First-principles data

HfZrO4 (HZO) in Pc, W dopant on a Hf site complexed with an Al dopant on a Zr site (WHf–AlZr), polar orthorhombic phase, Hf and Zr in alternate (001) planes, charge -2, spin 3/2, about C1 symmetry, nucleus: Zr with 7 O at 2.05 to 2.24 Å, 3.42 Å from the atom with the most spin / r²SCAN on HSE06 geometries (remark: not checked against measurements) / quadrupole coupling eQVzz/h of ⁹¹Zr: 17.2 MHz
reaction in which HO2⁻ in water oxidizes the silicon–silicon bond of the Si model cluster SiF3-SiH2OH, with 3 extra water molecules treated explicitly, 1 mol L⁻¹ etchant, oxidation via a multistep mechanism / PBE0-D3(BJ)/SMD//B3LYP-D4 (remark: this method missed its lab check) / Gibbs energy of the reactant complex relative to the separated reactants (25 °C): -22.8 kJ/mol / Gibbs energy of the first transition state relative to the separated reactants (Si-O forms and 3 H transfers, 25 °C): -13.3 kJ/mol / Gibbs energy of the intermediate relative to the separated reactants (adduct, 25 °C): -56.3 kJ/mol / Gibbs energy of the second transition state relative to the separated reactants (Si-O forms, Si-Si breaks, O-O breaks and 3 H transfers, 25 °C): -36.5 kJ/mol / Gibbs energy of the product complex relative to the separated reactants (25 °C): -621.9 kJ/mol
amorphous SiO2 on an amorphous InGaZnO4 substrate (structural model 2), O vacancy with 2 N in place of 2 O beside it (charge 0; 1.3 Å into the amorphous InGaZnO4 from the interface; nearest its centre are Zn at 0.9 Å, N at 1.5 Å and N at 2.1 Å) in a stack / PBEsol on HSE06 geometries (remark: atoms' shifts narrowly missed their lab check; one small model of the interface; includes a wider rearrangement of the stack; atoms move off their sites) / initial-state O 1s binding-energy shift caused by the defect (mean over 2 atoms 3.2 Å from the defect's centre): -0.15 eV / initial-state O 1s binding-energy shift caused by the defect (one atom 3.3 Å from the defect's centre): 0.35 eV / initial-state Ga 2p binding-energy shift caused by the defect (one atom 3.3 Å from the defect's centre): 0.38 eV / initial-state O 1s binding-energy shift caused by the defect (one atom 3.5 Å from the defect's centre): 0.30 eV / initial-state In 3d binding-energy shift caused by the defect (one atom 3.7 Å from the defect's centre): 0.21 eV / initial-state O 1s binding-energy shift caused by the defect (one atom 3.7 Å from the defect's centre): 0.02 eV
nonpolar Pbcn phase of Hf0.5Zr0.5O2 with 6.25% cation-site Al and 3.12% anion-site H substitution, fully relaxed Hf15Zr15Al2O62H2 supercell, one special quasi-random structure / HSE06 on r²SCAN+rVV10 geometries (remark: not checked against measurements) / calculated band gap (counting any defect levels): 5.84 eV
β-Si3N4(0001) (NH2: 6.0/nm², NH: 6.0/nm²), reaction N-H* + SiH3Me → N-SiH2Me* + H2 (first ligand exchange), in-plane supercell area of 1.50 nm² / rev-vdW-DF2//r²SCAN+rVV10 (remark: not checked against measurements) / adsorption energy before reaction (negative if bound): -0.29 eV / reaction energy (from the separated reactants to the separated products): -0.67 eV / reaction energy (from the separated reactants to the adsorbed products, before desorption): -0.70 eV / desorption energy of the gaseous product: 0.03 eV
amorphous indium gallium oxide with an atomic In:Ga ratio of 1:5, Ga atom (bonded to 5 O; 3.28 Å from the defect) at an O vacancy with one H 2.8 Å away (charge -1; as H on metal; the missing O was bonded to 3 Ga; the metals nearest to the vacant site are Ga at 1.5 Å, Ga at 1.7 Å, Ga at 2.2 Å, Ga at 3.2 Å and Ga at 3.3 Å) / HSE06 on r²SCAN geometries (remark: such values missed their lab check; a learned potential made the glass; metals trap two of the electrons, and in HSE06 such forms are almost never as stable as charge +1) / quadrupole coupling C_Q of ⁷¹Ga: -16.1 MHz
shorted capacitor of wurtzite Al0.67Sc0.33N (0001) on Mo(110) and under Ti-ended TiN(111), 8 cation planes thick, ordered alloy with zigzag chains of the rarer cation, bcc Mo and rock-salt TiN strained to fit the film, abrupt single-domain model, at the bottom electrode / LDA on r²SCAN+rVV10 geometries (remark: the same calculation in r2SCAN+rVV10 missed its lab check; the top electrode is strained by up to 5.6%; includes any change in the interface's bonding) / change in the electron barrier on polarization switching (pointing away from the electrode minus toward it): -0.29 eV
bare bixbyite In2O3(111), recoil ejection of O from the surface, 1.78 nm² slab at 0 K, O launched along the outward normal from 1.36 Å below the top atom, 4 bonds to substrate In / r2SCAN meta-GGA (remark: on a coarse k-mesh that may miss the band edges) / calculated band gap of the slab (before the kick): 1.41 eV
α-quartz SiO2(10-10) at 7.6 vicinal silanol groups/nm², etch step (*O)SiF3 + HF(g) + NH3(g) → *OH + NH3(g) + SiF4(g) (HF breaking the last Si-O back bond, with NH3 as the proton's relay; once the site has reacted with 2 HF), simulation cell of 1.31 nm² / RPBE//r²SCAN+rVV10 (remark: r2SCAN+rVV10 missed its lab check on barriers; a higher saddle may lie on the way; a proton is already shared or passed in the adsorbed state) / activation barrier (from the adsorbed state): 1.48 eV
reaction Ru(chd)(CO)3* → Ru(cyclo[CH2CHCHCHCHCH])(CO)3* + H* on Al-terminated RuAl(100) precovered with 4.3 C2H5 per nm², 1.61 nm² cell, chd: 1,3-cyclohexadiene / rev-vdW-DF2 (remark: this method missed its lab check on clean surfaces' barriers; the barrier may be too high, as the path starts above the reactants' lowest state; no saddle was found on the path) / energy of the proposed path's top above the adsorbed reactant: 2.13 eV / energy of the proposed path's top relative to the gas-phase reactant: 1.47 eV
reaction Ru(CH2CHCHCH2)(PhEt)* → Ru(CH2CHCHCH)(PhEt)* + H* on Ru(0001), PhEt: ethylbenzene / r²SCAN+rVV10//rev-vdW-DF2 (remark: this method puts whole depositions too far uphill; a bond is so stretched that an adsorbate may be little more than its pieces) / reaction energy (each species adsorbed separately): -0.77 eV
pristine (010) surface of β-Ga2O3, ordered monolayer of the alcohol C10H5F17O (R-OH → RO* + H*, R = 1H,1H,2H,2H-perfluorodecyl, H* on a surface anion) / r²SCAN+rVV10 on rev-vdW-DF2 geometries (remark: not checked against measurements; the uncoated surface has a lower, rebuilt form; a small difference, which magnifies errors; at one density or more, includes a rearrangement of the surface) / reaction energy per added molecule (on going from 1.46 to 2.91 per nm², negative if favourable): -2.6 eV
second transition state in the aqueous cleavage of the Si-O bond of Si(CH2Cl)(CH3)2-OSiH3 (a cluster model of a silylated oxide or low-k film) by water, 3 further explicit waters, in pure water, associative path; at this point: H transfer / B3LYP-D4/C-PCM / Si-O distance (bond to the leaving group): 1.864 Å / magnitude of the imaginary frequency: 501 cm-1
Al3Cu2 in P-3m1, freestanding 0.41-nm-thick (11-20)-oriented thin film, 2-layer slab / RPBE on rescaled r²SCAN geometries (remark: not checked against measurements) / excess energy over the bulk crystal (0 K): 0.395 eV/atom / excess energy per nominal surface area (0 K): 0.86 J/m²
transition state in the aqueous cleavage of the Zr-O bond of ZrF3-OSi(OH)3 (a cluster model of a silicate of Zr) by acid hydrolysis with H3O⁺, 3 further explicit waters, etchant at 1 mol/L, hydrolysis; at this point: Zr-O breaks / B3LYP-D4/C-PCM / Zr-O distance (bond to the leaving group): 2.692 Å / magnitude of the imaginary frequency: 64 cm-1
cubic scandium oxide, Ta interstitial defect (Ta_i) / r²SCAN with HSE06 band edges (remark: a lower state may be missing; an unsure finite-size correction; such peaks were too low in GaN) / emission peak if radiative (electron capture at charge +5): 2.20 eV
bulk ZrF4 crystal in C2/c, etch reaction ZrF4(s) + iPrOH(g) → ZrF3(OiPr)(g) + HF(g) / RPBE//r²SCAN+rVV10 (remark: only r2SCAN+rVV10 has a lab check's verdict) / overall reaction energy per atom removed: 0.79 eV
Ir atom migration along the coincidence-matched Rh(111)/TiN(111) heterointerface with Ti-terminated TiN, surface cell ratio 16:13, misorientation 13.9°, ε1 = -0.4% and ε2 = -0.4% in TiN / RPBE (remark: the same calculation in r2SCAN missed its lab check; an idealized interface) / energy of the substitutional Ir above the most stable state of Ir there: 0.00 eV
Ta(110) with 0.8 Cl per nm² on its terrace, etch step *TaOCl + *Cl → TaOCl2(g) (the Ta is an adatom, and takes Cl from the terrace), 1.23 nm² cell / rev-vdW-DF2//r²SCAN+rVV10 (remark: not checked against measurements) / reaction energy (to the adsorbed products, before desorption): 0.60 eV / reaction energy (to the adsorbed product in its lowest form found): 0.42 eV
amorphous gallium zinc oxide with an atomic Ga:Zn ratio of 1:1, Ga atom (bonded to 4 O; 3.20 Å from the defect) at interstitial H (charge +1; as a hydroxyl; nearest metals Ga at 2.4 Å, Zn at 2.6 Å, Ga at 3.2 Å, Zn at 3.4 Å and Zn at 3.6 Å) / LAK on r²SCAN geometries (remark: such values missed their lab check; a learned potential made the glass; includes a lasting rearrangement of the glass; the sign means little, as η is near 1) / quadrupole coupling C_Q of ⁷¹Ga: -9.2 MHz
monoclinic zirconia, Al dopant on a Zr site complexed with an Al dopant on a Zr site (AlZr–AlZr), minimum-energy configuration at every charge state / HSE06 hybrid DFT (remark: not checked against measurements) / relaxation volume (charge 0): -8.8 Å³ / slope of the formation energy with tensile biaxial strain in the (001) plane (charge 0): 363 meV/% / slope of the formation energy with tensile strain under uniaxial stress along [100] (charge 0): 78 meV/%
(2×1)-reconstructed Si(100) surface with each dimer atom capped by one F, F atom (in F4S, which has no bond to the surface; bonded to S; F-S 1.55 Å; one of 2 alike) of reacted SF6 (split into F4S (with no bond to the surface) and 2 × F (on Si)), at a coverage of 0.85/nm² / r²SCAN ΔSCF on r²SCAN+rVV10 geometries (remark: not checked against measurements; other products may be lower; less sure, as electrons probably drifted into a level that the hole pulls down) / core-level F 1s binding-energy shift (relative to F bonded to S in gaseous SF6): -0.57 eV / final-state (screening) part of the F 1s shift (relative to F bonded to S in gaseous SF6): -1.78 eV
gas-phase ion-pair formation e⁻ + CrO2(OH)(OiPr) → CrO(OH)(OiPr)⁺ + O⁻ + e⁻ / PBE0-D3(BJ)//ωB97X-D3(BJ) (remark: not checked against measurements; the double hybrid and the other functionals disagree) / thermochemical threshold energy at 0 K: 11.35 eV
O vacancy with added 2 H near the interface of amorphous Al2O3 on SnO(001), depth in a-Al2O3 = 1.1 Å, relative to interface 1 / r²SCAN+rVV10 (remark: one site in one model; not checked against measurements) / passivation reaction energy (negative if exothermic) exchanging atoms with H2 molecules (Fermi level at mid-gap of SnO): -1.29 eV